Simulation summary

r²SCAN+rVV10 gives the reaction Si-O + HF → Si-F + H-O of one molecule with one Si-O bond in OSG (SiCOH) with two methyl groups per three Si atoms (modeled as Si27C18O45H54) (at the saddle point for breaking a typical 1.61 Å bond between the Si under attack (4 O neighbors) and the leaving O (2 Si neighbors, bond angle 145°)) (remark: the glass is a bond-switching model; the highest of 2 saddles) an attacked-Si Bader charge of 3.28 e, an atoms-in-molecules (AIM) net charge of the leaving oxygen of -1.56 e, a Bader effective charge of the F atom originating from the molecule of -0.82 e and a Bader charge q(H) of the transferred atom of 0.69 e.
r²SCAN+rVV10 predicts that the reaction Si-C + HCl → Si-Cl + H-C of one molecule with one Si-C bond in a-SiCN:H with 39 at.% H (modeled as Si36N22C28H54) (at one 1.85 Å bond picked as typical, with the attacked Si bonded to 1 H, 1 N and 2 C, and the leaving C to 1 H and 3 Si at angles of 106°, 110° and 116° to the bond, in the product) (remark: the glass is a bond-switching model) has an attacked-Si Bader charge of 2.79 e, an atoms-in-molecules (AIM) net charge of the leaving carbon of -1.36 e, a Bader effective charge of the Cl atom originating from the molecule of -0.77 e and a Bader charge q(H) of the transferred atom of -0.09 e.
r²SCAN+rVV10 predicts that the reaction Si-Si + NH3 → Si-NH2 + H-Si of one molecule with one Si-Si bond in a-SiC:H with 42 at.% H (modeled as Si40C44H60) (at one 2.31 Å bond picked as typical, with the attacked Si bonded to 1 H, 2 C and 1 Si, and the leaving Si to 2 C and 2 Si at angles of 103°, 113° and 114° to the bond, in the product) (remark: the glass is a bond-switching model) has an attacked-Si Bader charge of 2.86 e, an atoms-in-molecules (AIM) net charge of the leaving silicon of 2.09 e, a Bader effective charge of the N atom originating from the molecule of -1.61 e and a Bader charge q(H) of the transferred atom of -0.68 e.